Si (elemental silicon), boron–vacancy defect pair (BSi–VSi), q = 0, point group Cs by RPBE at r2SCAN's lattice → B–Si separation averaged over 3 neighbours of the defect's boron atom (64-site supercell, single-k-point sampling) 2.033 Å
4H-carborundum, boron–chlorine defect pair (BC–ClC), 4H host, C1-symmetric defect of net charge 0 by HSE06 at r2SCAN's lattice → average B–Si bond length over 3 bonds to the defect B 1.891 Å